Computed values

When the reaction Ru(cymene)(tmm)* + O* → Ru(CH2C(CH)CH2)(cymene)* + OH* on Ru(0001) (cymene: p-cymene, tmm: trimethylenemethane) is calculated with r2SCAN+rVV10//rev-vdW-DF2 (remark: this method puts whole depositions too far uphill), the surface reaction energy ΔE, each adsorbate in its own cell is -2.19 eV.